- junction between AlN and Al0.3125Ga0.6875N, (0001) orientation, at the in-plane lattice constant of GaN: HSE06 with spin–orbit coupling conduction band lineup (Al0.3125Ga0.6875N measured from AlN) -1.009 eV, theoretical band gap of AlN 5.080 eV, theoretical band gap of Al0.3125Ga0.6875N 3.795 eV
- junction between KTaO3 and NaNbO3, (001) orientation, at the in-plane lattice constant of KTaO3: a dielectric-dependent hybrid with spin–orbit coupling (remark: this method failed a lab check: barrier for electrons) conduction band lineup (NaNbO3 measured from KTaO3) -0.386 eV